Simulation summary

Calculations on HgS [P63/mmc] with PET-OMAD-S (machine-learned potential) yield a total energy per atom referenced to the zinc-blende (B3) structure of 207.2 meV per atom. Calculations on IrPd [P4/mmm, No. 123] with PET-OMAD-S (machine-learned potential) yield a shear modulus (VRH average) of 127.1 GPa, an isotropic Young's modulus in the Voigt–Reuss–Hill (VRH) scheme of 330.8 GPa, a maximum zone-centre phonon frequency ω<sub>max</sub> of the modelled cell of 238.6 1/cm, a mixing enthalpy (reference states: Pd and Ir, both in space group Fm-3m) of 173.8 meV per atom, a ν<sub>H</sub> of 0.301 and a v<sub>L</sub> (polycrystal) of 5.054 km/s.